In experiments on bulk Sc3FeC4 (Immm), the band gap is 0 eV (a metal, no gap). r2SCAN meta-GGA predicts that Sc3FeC4 (010) [#71] (film 10.8 angstroms in thickness) has a calculated band gap of 0.00 eV.

HSE06 hybrid DFT predicts that a (10-10) film of Ta2Fe3Co (about 12 Å thick (on the ordered crystal's own axes), with Mn for the outermost Fe) has a calculated band gap of 0.00 eV.

HSE06 hybrid DFT gives a slab cut parallel to the (001) plane of NbGaF6 (with a thickness of about 13 Å, orientation given in the ordered crystal's own axes) a calculated band gap of 3.80 eV.

r2SCAN meta-GGA gives WGaSe4 [#12] a calculated band gap of 0.00 eV.

r2SCAN+SOC predicts that TaVGe [#74] has a calculated band gap of 0.00 eV.

HSE06 hybrid DFT gives AgIn (10-10) [#191] (film 8.2 angstroms in thickness) a calculated band gap of 0.00 eV.

GGA-PBEsol predicts that a (001) film of Ti2Co7 (about 12 Å thick, with Ni for the outermost Co) has a calculated band gap of 0.00 eV.

r2SCAN meta-GGA predicts that Cs2Tl2Te2Se [#2] has a calculated band gap of 0.00 eV.

HISS predicts that the (110) surface of Ti4FeZn [P4/mmm] (10.4 Å film) has a calculated band gap of 0.00 eV.

rVV10 gives an atomically thin sheet of palladium(IV) fluoride [#64] (1L) a calculated band gap of 0.00 eV.

HSE06 hybrid DFT predicts that NbVRu2 (110) [#123] (film 4.1 angstroms in thickness) has a calculated band gap of 0.00 eV.

MS-B86bl gives TiCrC (11-20) [#160] (film 8.9 angstroms in thickness) a calculated band gap of 0.00 eV.